Computed values

Crystal	Symmetry	Theory	Remark	Alloy formation enthalpy from the I4/m parent compounds Pt₄Au and Pt₄Ni [meV/atom]
Pt₈NiAu	P4/m, No. 83	DFT-LDA	doubtful: it includes the strain energy of another functional's geometry	4.410